First-principles data

## TeF6 (Im-3m, No. 229), at 6 GPa
vdW-DF2 results
calculated lowest direct band-gap energy E_dir: 3.744 eV